DFT results

We ran rev-vdW-DF2 on NbHfCN in P4/mmm and found that its D(E) averaged from about 0.2 eV below to about 0.2 eV above E_F is 0.359 states/eV per atom, its mean Fermi velocity ⟨v_F⟩ is 7.803 10⁵ m/s, its G_VRH is 185.4 GPa, its E_Hill is 459.0 GPa, its elastic stiffness constant C11 is 551.3 GPa and its elastic stiffness constant C12 is 233.9 GPa. We ran PET-OMat-S (machine-learned potential) on Ti2Hf3Ge3 in P63/mcm and found that its lowest ω_opt(Γ) (< 0 if imaginary) is 74.27 cm^-1. We ran r²SCAN on Ga2BAs3 in P3m1 (at 0.5 GPa) and found that its mean atomic volume is 20 Å³/atom. When CrZrN2 in P-6m2 is calculated with MACE-MPA-0 (machine-learned potential), the heat of formation is -0.7 eV/atom.